First-principles data

Within PBE, a (0 0 1) slab of CrSi (chromium monosilicide) [P213] (slab thickness = 6.8 Å) (remark: doubtful: it includes the strain energy of another functional's geometry) is found to have a surface formation energy of 2.31 J m-2.
Within LDA, a (1 0 1) slab of Cr2In [I4/mmm] (slab thickness = 8.6 Å) is found to have a work function Φ of 3.99 eV.
A (10-10) slab of wurtzite boron phosphide (slab thickness = 5.5 Å) was studied in r2SCAN, where its electron affinity (EA) equals 4.48 eV.
C on the N site (site 5 of 6) in GaAl2N3 [P3m1] (substitution level 1/24) was studied in PBE, where its substitution energy equals 3.64 eV.
Within PBE, a neutral Cl vacancy in MgCl2 [P42/mnm] (under -1% of biaxial strain in the (001) plane, 24-atom cell) is found to have a net spin magnetic moment per cell of 1.003 Bohr magnetons and a largest local magnetic moment (spin contribution) of 0.045 Bohr magnetons.
A (1 1 0) slab of half-Heusler LuNiSb [F-43m] (slab thickness = 8.7 Å) was studied in PBEsol, where its surface formation energy equals 1.53 J m-2.
Within LDA, HfSnSiGeO8 [Cmm2] (remark: doubtful: it includes the strain energy of another functional's geometry) is found to have an E_mix (ref. Sn2SiGeO8 and Hf2SiGeO8, both Cmmm) of 11.12 meV atom⁻¹.
A neutral Al-site vacancy (site 1 of 2) in defect chalcopyrite CdAl2Te4 (supercell size: 35 atoms) was studied in HSE06 (remark: doubtful), where its calculated widest gap in the density of states around EF equals 1.120 eV.
Within r2SCAN, Ti2CN [Pmmn] is found to have a unit-cell edge length a of 3.023 Å, a lattice parameter b of 4.270 Å and a cell length c of 6.069 Å.
Within PBEsol, HgZn5S3Se3 [P3m1] is found to have a bulk elastic modulus of 68 GPa.
Within PBEsol, a (10-10) slab of Lu4IrCuZn2 [R-3m] (slab thickness = 6.9 Å) is found to have a surface formation energy of 1.52 J m-2.
Within vdW-DF-cx, a (1 0 0) slab of ZrGa3 [I4/mmm] (slab thickness = 7.7 Å) (remark: doubtful: it includes the strain energy of another functional's geometry) is found to have a surface formation energy of 1.80 J m-2.
Within PBEsol, a (0 1 0) slab of SnSi2Ge3 [Cm] (H-passivated thin film, t = 4.0 Å) is found to have an ionisation energy of 4.92 eV.
Within PBEsol, GaAl2P3 [P3m1] is found to have a volume of 20.3 Å3/atom.
Neutral Pt on the Se site (site 3 of 5) in a sheet of Pt3SSe5 (27-site supercell, all Δμ = 0 relative to the elemental phases) was studied in PBE (remark: doubtful: it includes the strain energy of another functional's geometry), where its formation energy E_f equals 1.84 eV.
MgZnS2 [P-4m2] was studied in GW (G0W0@PBE), where its calculated band-gap energy equals 3.84 eV.
Within MS2, Cs4IBr3 [Im-3m] is found to have a volume of 43.0 Å3/atom.
The (11-20) surface of In3AsSb2 [P3m1] (9.0 Å film) was studied in PET-OMAD-S (machine-learned potential), where its surface formation energy equals 0.41 J m-2.
Within LAK, TaTiAl8 [P2/m] is found to have a calculated band-gap energy of 0.00 eV.
A (0 1 0) slab of W3Mo [Immm] (slab thickness = 6.8 Å) was studied in PBE, where its surface formation energy equals 3.24 J m-2.
Within PBE, a (11-20) slab of GaAl4PAs4 [R3m] (slab thickness = 6.0 Å) is found to have a nearest-neighbor distance averaged over all atoms of 2.434 Å, a geometric slab thickness excluding atomic radii of 4.569 Å and a shortest interatomic distance of 2.335 Å.
Within PBEsol, AlInSc2O6 [Cm] is found to have an enthalpy of formation of -2.91 eV/atom.
Neutral Sn on the Si site (site 3 of 3) in SnSiC2 [P3m1] (36-site supercell, all Δμ = 0 relative to the elemental phases) was studied in PET-OMat-S+D3(BJ) (machine-learned potential), where its formation energy E_f equals 1.27 eV.
Ga on the As site in Cu4SbAs [P4mm] (substitution level 1/4) was studied in PBE, where its substitution energy equals -0.06 eV.